Computed values

Zr<sub>3</sub>I<sub>2</sub>Br<sub>4</sub> in No. 8 (temperature: 300, doping: 20) was studied in scattering in proportion to the density of states in r²SCAN with spin-orbit coupling, where its Seebeck coefficient α with DOS-proportional scattering at an n-type carrier density of 10²⁰ cm⁻³ and 300 K equals -113 uV/K and its S (p = 10²⁰ cm⁻³, T = 300 K, τ⁻¹ ∝ DOS) equals 113 uV/K.

Within scattering in proportion to the density of states in r²SCAN with spin-orbit coupling, Hg<sub>4</sub>Te<sub>3</sub>Se in No. 215 (temperature: 300, doping: 20) is found to have a Seebeck coefficient α with DOS-proportional scattering at an n-type carrier density of 10²⁰ cm⁻³ and 300 K of 0 uV/K and a S (p = 10²⁰ cm⁻³, T = 300 K, τ⁻¹ ∝ DOS) of 45 uV/K.

TiCoBeAl in No. 216 (temperature: 300, doping: 20) was studied in scattering in proportion to the density of states in r²SCAN, where its Seebeck coefficient α with DOS-proportional scattering at an n-type carrier density of 10²⁰ cm⁻³ and 300 K equals -251 uV/K and its S (p = 10²⁰ cm⁻³, T = 300 K, τ⁻¹ ∝ DOS) equals 269 uV/K.